DFT results

Task: estimate the scalar-relativistic r2SCAN result for an isolated pair of neutral Li and Mo atoms (lowest electronic state found, positive if the Mo end is positive).
Answer: dipole moment (0.8 Å apart) 2.76 D, dipole moment (0.9 Å apart) 2.62 D, dipole moment (1 Å apart) 2.35 D, dipole moment (1.1 Å apart) 1.22 D, dipole moment (1.2 Å apart) 1.00 D and dipole moment (1.3 Å apart) 0.74 D

Task: estimate the scalar-relativistic r2SCAN result for an isolated pair of neutral Ca and Xe atoms (lowest electronic state found, positive if the Xe end is positive).
Answer: dipole moment (0.25 Å apart) 1.12 D, dipole moment (0.3 Å apart) 0.71 D, dipole moment (0.35 Å apart) 1.19 D, dipole moment (0.4 Å apart) -0.45 D, dipole moment (0.45 Å apart) -5.16 D and dipole moment (0.5 Å apart) -5.99 D

Q: What does rev-vdW-DF2 give for gaseous Ga(CH2SiMe3)3 (CH2SiMe3 has SMILES C[Si](C)(C)[CH2-]) (from the crystal with space group P-1, 2 formula units per primitive cell, hypothetical packing copied from the In analogue)?
A: The dipole moment is 0.19 D and the mean Ga-C bond length is 1.975 Å.

Q: What does scalar-relativistic r2SCAN give for a neutral Ga atom interacting with a neutral Zr atom in vacuum (lowest-energy state found, μ > 0 for Zr(δ+) polarity)?
A: The dipole moment (2.2 Å apart) is 2.21 D and the dipole moment (2.4 Å apart) is 2.53 D.

Q: What does scalar-relativistic r2SCAN give for a neutral Nb atom interacting with a neutral Ru atom in vacuum (lowest-energy state found, μ > 0 for Ru(δ+) polarity)?
A: The dipole moment (1.3 Å apart) is -1.00 D, the dipole moment (1.4 Å apart) is -1.09 D, the dipole moment (1.5 Å apart) is -1.14 D, the dipole moment (1.6 Å apart) is -0.94 D, the dipole moment (1.8 Å apart) is -0.95 D and the dipole moment (2 Å apart) is -1.23 D.

Q: What does rev-vdW-DF2 give for gaseous Zn(C8H16NS2)2 (C8H16NS2 has SMILES CCCN(C(=S)[S-])C(C)CC) (from the crystal with space group P21/c, 4 formula units per primitive cell, an ordered model of a disordered crystal)?
A: The dipole moment is 0.19 D, the lowest harmonic wavenumber is 13 cm-1 and the mean Zn-S bond length is 2.352 Å.

Task: estimate the ωB97X-D3(BJ) result for gaseous Ta(CH3N(CH3)NH)Cl4.
Answer: dipole moment 7.18 D

Task: estimate the PBE0-D3(BJ) result for gaseous Ru(acac)2 (acac: acetylacetonato).
Answer: dipole moment 0.01 D, HOMO energy -5.18 eV, theoretical HOMO-LUMO gap 3.28 eV, zero-point energy 594.2 kJ/mol, standard entropy at 298 K 553 J/(mol K) and harmonic wavenumber of the strongest infrared band 1577 cm-1

Task: estimate the ωB97X-D3(BJ) result for gaseous Hf(N(CH3)2)4.
Answer: dipole moment 0.01 D

Task: estimate the PBE0-D3(BJ) result for gaseous [AlCl2(NH2)]2.
Answer: dipole moment 0.00 D, HOMO energy -9.11 eV, theoretical HOMO-LUMO gap 8.16 eV, zero-point energy 166.9 kJ/mol, standard entropy at 298 K 438 J/(mol K) and harmonic wavenumber of the strongest infrared band 879 cm-1

Q: What does scalar-relativistic r2SCAN give for a neutral Kr atom interacting with a neutral Sr atom in vacuum (lowest-energy state found, μ > 0 for Sr(δ+) polarity)?
A: The dipole moment (0.7 Å apart) is 0.78 D, the dipole moment (0.8 Å apart) is 0.75 D, the dipole moment (0.9 Å apart) is 0.66 D, the dipole moment (1 Å apart) is -0.35 D, the dipole moment (1.1 Å apart) is -0.21 D and the dipole moment (1.2 Å apart) is -1.30 D.

Task: estimate the rev-vdW-DF2 result for gaseous Ir4F20 (from the crystal with space group P21/c, 2 formula units per primitive cell, hypothetical packing copied from the Rh analogue).
Answer: dipole moment 0.00 D, lowest harmonic wavenumber 17 cm-1 and mean Ir-F bond length 1.929 Å